Calculated properties

r2SCAN predicts that ThFe5Al7 (space group Imm2, no. 44) has a bulk modulus of 120 GPa. r2SCAN+D4 gives 2H-tungsten diselenide a density of 9.09 g/cm³ and an energy above competing phases of -617 meV/atom. Measurements on WSe2 (P63/mmc) find a density of 9.2 g/cm³. r2SCAN+D4 gives Li4OBr2 (space group I4/mmm) a density of 3.26 g/cm³ and an energy above competing phases of 7 meV/atom. r2SCAN predicts that ThNi5Si3 (space group Cmcm) has a shear modulus of 64 GPa and a Young's modulus of 171 GPa. r2SCAN gives a (113)-oriented surface of ZrTi2S (space group Cmcm, no. 63) a surface energy of 2.01 J/m2. PBEsol predicts that lanthanum monosilicide (space group Cmcm, no. 63) has a density of 5.63 g/cm³, an energy above competing phases of -56 meV/atom and a states at Fermi level of 0.80 per eV per atom. In experiments on LaSi (Pnma), the density is 5.43 g/cm³ (X-ray). r2SCAN predicts that Ir4ZnB3 (space group Pmmm) has a formation energy of -0.30 eV/atom. r2SCAN+rVV10 gives AlHF2 (space group C2/c) a bulk modulus of 47 GPa.